Simulation summary

Crystal, Space group, Functional, Remark, Alloy formation enthalpy from the P4mm parent compounds BaTiO3 and SrTiO3 [meV per atom]
BST50, I4mm, PBEsol, doubtful: the cell and its end members may not have kept one structure, 8.502